DFT results

1. monoclinic AgAsO₂(001) surface (C2), film thickness 12.6 Å: WC ionization energy 5.17 eV